Calculated properties

Within rev-vdW-DF2, the reaction CO2* → CO* + O* on Ru(0001) precovered with 5.9 O per nm² (1.02 nm² cell) (remark: this method missed its lab check on clean surfaces' barriers; the barrier may be too high, as the path starts above the reactants' lowest state) is found to have an activation barrier from the adsorbed reactant of 0.80 eV, a reverse activation barrier from the separately adsorbed products of 1.57 eV and an energy of the transition state relative to the gas-phase reactant of 0.48 eV. RhCl(CO)2* → RhCl(CO)* + CO* on Rh(111) precovered with 3.0 Cl atoms/nm² (1.01 nm² cell) was studied in optB88-vdW//rev-vdW-DF2 (remark: the same calculation in rev-vdW-DF2 missed its lab check on clean surfaces' barriers), where its activation barrier from the adsorbed reactant equals 0.12 eV, its reverse activation barrier from the separately adsorbed products equals 0.60 eV, its energy of the transition state relative to the gas-phase reactant equals -3.32 eV and its energy of the transition state less that on the clean surface, both relative to the gas equals -0.06 eV. the reaction CCC* → C2* + C* on Mo(110) was studied in rev-vdW-DF2 (remark: this method missed its lab check), where its activation barrier from the adsorbed reactant equals 0.87 eV.